Calculated properties

Q: What does HISS give for a (10-11) slab of Mo6Cr7 (space group R-3m) (12.3 Å film)?
A: The N(E) within ~0.2 eV of E_F is 0.589 states/eV per atom.

Task: estimate the LDA result for a (001) slab of SrPtIn (space group P2_13) (14.0 Å film).
Answer: N(E) within ~0.2 eV of E_F 0.495 states/eV per atom

Q: What does HSE06 give for a (10-10) film of Y3Pt2AuZn3 (about 13 Å thick, with La for the outermost Y)?
A: The N(E) within ~0.2 eV of E_F is 0.571 states/eV per atom.

Task: estimate the rev-vdW-DF2 result for a (110) slab of RhBi4 (space group P4/nbm) (19.9 Å film) (remark: doubtful).
Answer: N(E) within ~0.2 eV of E_F 0.514 states/eV per atom